Formula, Symmetry, Method, Remark, Result
InCu5Sn2, Pmm2, TPSS, doubtful: it includes the strain energy of another functional's geometry, E_form 0.06 eV atom⁻¹
hexagonal Sb2Te, -, OFR2, -, DOS within ~0.2 eV of EF 0.068 states/eV per atom